Simulation summary

Within HSE06, a neutral oxygen-site vacancy (next to 1 Ge, 1 Hf and 1 Si) in HfGeSi₂O₈ (Immm) (36-atom cell, from the pure elements) (remark: doubtful) is found to have a defect formation enthalpy ΔHf of 4.45 eV.
Neutral antisite palladium on the calcium sublattice in Ca₂Ir₃PdGe₄ (calcium iridium palladium germanide) (P4̄m2) (30-atom cell, from the pure elements) was studied in HSE06 (remark: doubtful: it includes the strain energy of another functional's geometry), where its defect formation enthalpy ΔHf equals 1.88 eV.
Within PBEsol, a neutral tungsten-site vacancy in Ta₂WCo₉ intermetallic (P4/mmm) (48-atom cell, from the pure elements) is found to have a defect formation enthalpy ΔHf of 3.73 eV.
A neutral interstitial oxygen atom in TiAl₇ intermetallic (Fm3̄m) (32-atom cell, Al-rich) was studied in LDA (remark: doubtful: it includes the strain energy of another functional's geometry), where its defect formation enthalpy ΔHf equals -4.14 eV.